Simulation summary

According to PBEsol+DMFT, SnTiSSe3 (space group Pm) has a largest local d moment surviving at long times in the paramagnet of 0.049 μ_B, a largest instantaneous d-shell moment m_inst of 1.438 μ_B and a quasiparticle mass enhancement 1/Z of 1.022.